First-principles data

RuRh₂Ga₃ (110) [P4/mmm, No. 123], t_film = 8.5 Å by r²SCAN+D3(BJ) -> vacuum work function 4.79 eV
Cu₃In (100) [I4/mmm, No. 139], t_film = 3.8 Å by r²SCAN+SOC -> vacuum work function 4.26 eV
Y3Ir [Pnma], (100) surface, 10.7 Å film by r²SCAN+SOC -> vacuum work function 3.09 eV
Zr₃RhCo₂Ga₃ (101̄0) [P6̄2m, No. 189], t_film = 6.0 Å by GGA-PBEsol -> vacuum work function 3.74 eV